{"compound": "Ga3AlP4(110) surface", "space_group": "P-43m", "method": "r2SCAN+rVV10", "surface formation energy [J/m2]": 1.09}
{"compound": "Pd3Bi2S2", "space_group": "I213", "method": "DFT (r2SCAN)", "volume per atom [Å³/atom]": 21.1}
{"compound": "cubic CdTe", "experiment": "band gap = 1.5 eV (zinc blende)", "method": "hybrid DFT (HSE06)", "theoretical band gap [eV]": 1.49}
{"compound": "YO(OH)", "space_group": "P21/m", "method": "DFT (r2SCAN)", "theoretical band gap [eV]": 4.78}
{"compound": "La3TiO", "space_group": "Pm-3m", "method": "r2SCAN+rVV10", "B0 [GPa]": 62}
{"compound": "Ca3SnTe4", "space_group": "R-3m", "method": "r2SCAN+rVV10", "highest hole effective mass in any crystal direction [m0]": 0.88, "VB1–VB2 splitting at the VBM [eV]": 0.77, "smallest separation ΔE_min to the next band for near-edge hole states [eV]": 0.69, "energy separation between the VBM and the opposite-spin valence band edge [eV]": 0.00}
{"compound": "Ba2GaGe", "space_group": "Amm2", "method": "DFT (r2SCAN)", "B0 [GPa]": 28}
{"compound": "NdRhCu", "space_group": "Imma", "method": "DFT (r2SCAN)", "formation energy per atom [eV atom⁻¹]": -0.49}
{"compound": "n = 3 Ruddlesden-Popper Ca4Ti3O10", "method": "r2SCAN+U+rVV10", "magnetic moment per atom [μ_B/atom]": 0.00}
{"compound": "orthorhombic MgGeN2", "space_group": "Pna21", "method": "r2SCAN with independent particles and HSE06's gap", "Abbe value": 31.4, "polarization anisotropy of the absorption onset [eV]": 0.24, "high-frequency dielectric constant ε∞ in the independent-particle approximation": 4.37, "maximum theoretical power conversion efficiency (PCE) of a solar absorber layer 500 nm thick [%]": 0.0, "absorption coefficient at 589 nm [per μm]": 0.00}
{"compound": "ErZn2", "space_group": "Imma", "system": "wavelength: 555, thickness: 200", "method": "DFT (PBEsol)", "smallest eigenvalue of the plasma frequency tensor [eV]": 3.88, "principal plasma energy ratio ħω_p,mid/ħω_p,max": 0.84, "R(555 nm) [%]": 53, "Q_LSP (−ε′/ε″) at 555 nm": 0.41, "perceptual lightness L*": 78, "CIE a*": 3}
{"compound": "ReOs3", "space_group": "Pm-3m", "method": "DFT (r2SCAN)", "theoretical density [g/cc]": 22.11, "E_compound − E_competing phases [meV atom⁻¹]": 169, "E_coh [eV atom⁻¹]": 7.90, "DOS at the Fermi level [per eV per atom]": 0.75}
{"compound": "GdNbO4", "space_group": "C2/c", "method": "Boltzmann equation in the hybrid HSE06", "relative weight of the Wigner coherence term in κ_lat at 300 K (BTE with the HSE06 hybrid functional) [%]": 9.56, "HSE06 mean relative line width of the phonon modes at 300 K from the Peierls-Boltzmann equation [%]": 2.59}
{"compound": "TiTaSbO6(-112) surface", "space_group": "P-1", "method": "DFT (r2SCAN)", "surface formation energy [J/m2]": 0.78}
{"compound": "Sb2TeSe2", "space_group": "R3m", "method": "Boltzmann equation in r2SCAN+rVV10", "mean fractional phonon linewidth at T = 300 K from r²SCAN Boltzmann transport calculations [%]": 8.22}
{"compound": "V3InN", "space_group": "Pm-3m", "system": "(100) surface", "method": "DFT (r2SCAN)", "surface formation energy [J/m2]": 1.67}